DFT results

one HCl molecule on free-standing graphene with a six-atom hole (one ring) whose 6 rim atoms are replaced by O (in its physisorption well) was studied in r2SCAN+rVV10, where its Cl-H bond length in the molecule equals 1.280 Å, its maximum displacement of the membrane atoms equals 0.02 Å and its total m_spin equals 0.00 μB.